Within rev-vdW-DF2, CH3CHC(CH)CHCHCH adsorbed on Si-terminated CoSi2(111) is found to have a shortest bond from adsorbate C to surface Si of 1.84 Å, a shortest bond from adsorbate C to surface Co of 2.07 Å and a longest C-C bond length within the adsorbate of 1.52 Å.
Within rev-vdW-DF2, the CH$_3$C(CH$_3$)NH adsorbate on the Si termination of hexagonal MoSi$_2$(10$\bar{1}$1) is found to have a shortest bond from adsorbate C to surface Si of 1.96 Å, a shortest bond from adsorbate N to surface Si of 1.84 Å, a shortest bond from adsorbate N to surface Mo of 2.29 Å, a longest C-C bond length within the adsorbate of 1.53 Å and a C-N bond length within the adsorbate of 1.52 Å.
Within rev-vdW-DF2, CHNH adsorbed on Si-terminated C54-TiSi2(111) is found to have a shortest bond from adsorbate C to surface Si of 1.81 Å, a shortest bond from adsorbate C to surface Ti of 2.33 Å, a shortest bond from adsorbate N to surface Si of 1.83 Å, a shortest bond from adsorbate N to surface Ti of 2.27 Å, a C-H bond length within the adsorbate of 1.09 Å and a C-N bond length within the adsorbate of 1.40 Å.
Within rev-vdW-DF2, Ni/Si-terminated NiSi(111) with adsorbed CH$_3$CH$_2$CH$_2$C is found to have a shortest bond from adsorbate C to surface Si of 1.99 Å and a C-C bond length within the adsorbate of 1.53 Å.
surface-bound SiI$_2$CH$_2$CHCH$_2$ on silicon-terminated NiSi$_2$(111) was studied in rev-vdW-DF2, where its shortest bond from adsorbate C to surface Si equals 1.95 Å, its shortest bond from adsorbate Si to surface Si equals 2.34 Å, its longest C-C bond length within the adsorbate equals 1.57 Å, its C-Si bond length within the adsorbate equals 1.91 Å and its Si-I bond length within the adsorbate equals 2.50 Å.